Ag4Cu [I4/mmm]; r²SCAN+SOC; density of states within about 0.4 eV of the Fermi level 0.252 states/eV per atom
Hf$_3$Co$_3$Ga [Cmcm]; BEEF-vdW; density of states within about 0.4 eV of the Fermi level 0.825 states/eV per atom
Ag$_4$Al$_5$ [C2/m], neutral vacancy on the silver sublattice (next to 4 Ag and 8 Al), supercell of 27 atoms; v2-sregTM; density of states within about 0.4 eV of the Fermi level 0.312 states/eV per atom
Co$_3$Ga$_2$Al [P4/mmm], neutral nitrogen in an interstitial position, supercell of 24 atoms; DFT-PBEsol; density of states within about 0.4 eV of the Fermi level 0.558 states/eV per atom; spin polarisation near the Fermi level 9.18 %; net spin moment of the cell 3.975 μB; largest spin moment on one atom 0.593 μB
FeZn$_2$Al$_6$ [P31m], cadmium atom occupying a zinc lattice site, 1 in every 12 substituted; DFT-HSE06; density of states within about 0.4 eV of the Fermi level 0.304 states/eV per atom
Ta$_4$Ni$_3$ [Cmmm], neutral vacancy on the tantalum sublattice (14-fold site), supercell of 28 atoms; GAM; density of states within about 0.4 eV of the Fermi level 0.978 states/eV per atom
Ti$_2$V$_2$GaS$_8$ [Imm2], zirconium atom occupying a titanium lattice site, 1 in every 4 substituted; DFT-HSE06; density of states within about 0.4 eV of the Fermi level 0.029 states/eV per atom; spin polarisation near the Fermi level 87.50 %
La$_6$Rh$_{11}$PtGa$_3$As$_9$ [C222]; optB88-vdW; density of states within about 0.4 eV of the Fermi level 0.681 states/eV per atom
Mg$_5$In$_2$Ga [C2/m]; DFT-PBEsol; density of states within about 0.4 eV of the Fermi level 0.372 states/eV per atom
Ti4MnSe8 [I-4m2], neutral Se vacancy (4-fold site), 26-atom cell; DFT-PBEsol; density of states within about 0.4 eV of the Fermi level 0.640 states/eV per atom; spin polarisation near the Fermi level 4.10 %; net spin moment of the cell 10.36 μB; largest spin moment on one atom 4.055 μB
Y$_5$Ge$_3$C [P6$_3$/mcm], tin atom occupying a germanium lattice site, Sn doping level: 8.33%; DFT-HSE06; density of states within about 0.4 eV of the Fermi level 0.362 states/eV per atom
SrMg2Rh [R3m]; DFT-r2SCAN; density of states within about 0.4 eV of the Fermi level 0.469 states/eV per atom